r²SCAN+rVV10 predicts that BaZrO3 perovskite (2 Er_Zr + 1 O vacancy per 8 f.u.) (lowest-energy supercell configuration found, free of stress, orthorhombic Pmm2, pseudocubic cell edges a ≤ b ≤ c) (remark: this method missed its lab check; the cell is polar, so this may be a frozen ferroelectric's response) has a soft-mode frequency along a of 77 cm-1, a soft-mode frequency along b of 109 cm-1, a soft-mode frequency along c of 101 cm-1, a soft-mode share of the ionic permittivity along a of 0.14, a soft-mode share of the ionic permittivity along b of 0.12 and a soft-mode share of the ionic permittivity along c of 0.11.

DFT-PBEsol gives Ruddlesden-Popper Sr4Ti3O10 with 2 Pb for Sr in 2 formula units (lowest arrangement found, stress-free, space group P1, the ideal Ruddlesden-Popper cell's axes a ≤ b) (remark: the same calculation in r2SCAN+rVV10 missed its lab check; functionals disagree on whether it's polar; the cell is polar, so this may be a frozen ferroelectric's response) a soft-mode frequency along a of 57 cm-1, a soft-mode frequency along b of 47 cm-1, a soft-mode frequency along c of 65 cm-1, a soft-mode share of the ionic permittivity along a of 0.34, a soft-mode share of the ionic permittivity along b of 0.56 and a soft-mode share of the ionic permittivity along c of 0.22.

DFT (LDA) gives rs-SrO (16-f.u. supercell, 2 Sr replaced with Ba) (one quasi-random cell, stress-free, space group Fmmm, pseudocubic axes a ≤ b ≤ c) (remark: the same calculation in r2SCAN+rVV10 missed its lab check) a soft-mode frequency along a of 178 cm-1, a soft-mode frequency along b of 178 cm-1, a soft-mode frequency along c of 174 cm-1, a soft-mode share of the ionic permittivity along a of 0.28, a soft-mode share of the ionic permittivity along b of 0.28 and a soft-mode share of the ionic permittivity along c of 0.62.

DFT-PBEsol predicts that (K,Nb)-substituted perovskite CaTiO3 with 1 K_Ca and 1 Nb_Ti in a 8-f.u. cell (single SQS, zero stress, space group P1, pseudocubic axes with a ≤ b ≤ c) (remark: the same calculation in r2SCAN+rVV10 missed its lab check; the perovskite cell's tilts and polarity may come from its cation order; the cell is polar, so this may be a frozen ferroelectric's response) has a soft-mode frequency along a of 74 cm-1, a soft-mode frequency along b of 91 cm-1, a soft-mode frequency along c of 202 cm-1, a soft-mode share of the ionic permittivity along a of 0.45, a soft-mode share of the ionic permittivity along b of 0.33 and a soft-mode share of the ionic permittivity along c of 0.07.